| Crystal | Space group | System | Functional | Remark | Result |
|---|---|---|---|---|---|
| V3Mo2Pd | P4/mmm | vanadium-site niobium (Nb_V) (next to 4 Mo, 4 Pd and 6 V), 1 in 12 | HSE06 | doubtful: it includes the strain energy of another functional's geometry | energy of substitution -0.08 eV |
| Ba2CaRuO6 | Fm-3m | calcium-site tantalum (Ta_Ca), 1 in 4 | r2SCAN+D3(BJ)-ATM | not the ground state | energy of substitution -4.40 eV |
| Ru3RhCo3 | R3m | - | vdW-DF2 | - | density of states N(E) averaged over approximately EF ± 0.2 eV 1.271 states/eV per atom; spin polarisation of the electronic states near the Fermi level -18.39 %; largest on-site spin moment 1.499 μ_B |
| LuScC3N6 | R3 | - | r2SCAN+rVV10 | doubtful | electron effective mass m* 1.70 m_0 |